Calculations on ScAsS3 [R-3] with vdW-DF-cx yield a volume per atom of 20.9 Å^3/atom.